Calculated properties

Calculations on ABC-type thermal Ru ALD on Ru(10-11) with RuCp2 (A), O3 (B) and H2 (C) (doses: 10 Pa for 2 s then 100 Pa for 10 s then 100 Pa for 10 s, with 5 s purges) with a mean-field microkinetic model on rev-vdW-DF2 (worse than guessing on published processes) (remark: this model missed its lab check; the model has no sink for the precursor's carbon, so any that stays limits growth; rests on which adsorbates are assumed to crowd each other; the precursor may go on decomposing, so the real window may end far lower; the film may be impure; the window has gaps) yield a lowest temperature of the ALD window (scanned from 50 to 400 °C) of 175 °C.
With a mean-field microkinetic model on r²SCAN+rVV10//rev-vdW-DF2 (worse than guessing on published processes), we obtain for thermal-mode ALD Pt on Pt(111) (precursor: Pt(CH2CHCH2)2, co-reactant: N2H4) (doses: 10 Pa for 2 s then 100 Pa for 10 s, with 5 s purges) (remark: this model missed its lab check; the precursor already loosens a ligand as it lands; the model has no sink for the precursor's carbon, so any that stays limits growth; near this end, growth that counts as self-limited may still rise with the dose) a lowest temperature of the ALD window (scanned from 50 to 400 °C) of 300 °C.
With a mean-field microkinetic model on rev-vdW-DF2 (worse than guessing on published processes), we obtain for thermal ALD of Ni on Ni(111) from Ni(CH2CHCH2)Cp, then NH3 (doses: 10 Pa for 2 s then 100 Pa for 10 s, with 5 s purges) (remark: this model missed its lab check; the model has no sink for the precursor's carbon, so any that stays limits growth; saturation is unsure, as dense layers rebuild the surface; rests on which adsorbates are assumed to crowd each other; the precursor may go on decomposing, so the real window may end far lower; the film may be impure; near this end, the cycles swing, perhaps falsely, and their mean is taken) a lowest temperature of the ALD window (scanned from 50 to 400 °C) of 375 °C.
With a mean-field microkinetic model on RPBE//rev-vdW-DF2 (worse than guessing on published processes), we obtain for thermal ALD of MoSi2 on Mo/Si-terminated tetragonal MoSi2(110) from MoBr4, then SiH4, then H2 (doses: 10 Pa for 2 s then 100 Pa for 10 s then 100 Pa for 10 s, with 5 s purges) (remark: this model missed its lab check; growth from the precursor alone may be false; a dose's limit may be the assumed depth at some temperatures) a lowest temperature of the ALD window (scanned from 50 to 400 °C) of 200 °C and a highest temperature of the ALD window (scanned from 50 to 400 °C) of 400 °C.
With a mean-field microkinetic model on r²SCAN+rVV10//rev-vdW-DF2 (worse than guessing on published processes), we obtain for thermal ALD of Cu on Cu(111) from [Cu(Me-amd)]2, then O3, then H2 (doses: 10 Pa for 2 s then 100 Pa for 10 s then 100 Pa for 10 s, with 5 s purges, Me-amd: N,N'-dimethylacetamidinate) (remark: this model missed its lab check; the precursor already loosens a ligand as it lands; the model has no sink for the precursor's carbon, so any that stays limits growth; saturation is unsure, as dense layers rebuild the surface) a lowest temperature of the ALD window (scanned from 50 to 400 °C) of 75 °C.
Calculations on thermal ALD of Ir on Ir(100) from Ir(cod)Cp, then O3, then H2 (doses: 10 Pa for 2 s then 100 Pa for 10 s then 100 Pa for 10 s, with 5 s purges, cod: 1,5-cyclooctadiene) with a mean-field microkinetic model on r²SCAN+rVV10//rev-vdW-DF2 (worse than guessing on published processes) (remark: this model missed its lab check; the model has no sink for the precursor's carbon, so any that stays limits growth) yield a lowest temperature of the ALD window (scanned from 50 to 400 °C) of 250 °C.